DFT results

When SbF3 (Swarts reagent) [Ama2, #40] is calculated with HSE06+D3, the calculated minimum direct band gap is 6.101 eV.

We ran B1WC on Al2In2PAs3 [R3m, #160] and found that its calculated minimum direct band gap is 1.646 eV.

We ran r²SCANh on Al2GaBN4 [I-42m, #121] (-2% biaxial strain in the (001) plane) and found that its calculated minimum direct band gap is 4.502 eV.

When Zn3SnSe4 [R3m, #160] is calculated with HSE06, the calculated minimum direct band gap is 1.485 eV.

When MgVAsO2F8 [Cm] is calculated with rVV10, the calculated minimum direct band gap is 2.190 eV.

When BiIn4Sb3 [P-43m, #215] (+0.8% uniaxial strain along [001]) is calculated with CAM-B3LYP, the calculated minimum direct band gap is 1.651 eV, the total energy per atom referenced to zero strain is 0.448 meV atom⁻¹ and the uniaxial tensile stress (negative in compression) is 0.446 GPa.

When BaN6 (barium diazide) [Fddd, #70] is calculated with r2SCAN, the calculated minimum direct band gap is 4.226 eV.

We ran evGW0@PBEsol on CaS (calcium monosulfide) [R3m, #160] and found that its calculated minimum direct band gap is 5.155 eV. Experimentally, CaS (phase not stated) has a smallest direct gap of 5.34 eV (2 K, at X).

We ran HSE06 on HgLiKS2 [I-4m2, #119] and found that its calculated minimum direct band gap is 2.014 eV.

We ran r²SCAN+D3(BJ) on Al5PAsSb3 [Imm2, #44] (at 3 GPa) and found that its calculated minimum direct band gap is 1.179 eV.

When OsSi4P4 [P1, #1] is calculated with r2SCAN, the calculated minimum direct band gap is 2.079 eV.

When BiGa2Rh4V4Sb [I-4, #82] is calculated with HSE06, the calculated minimum direct band gap is 1.164 eV.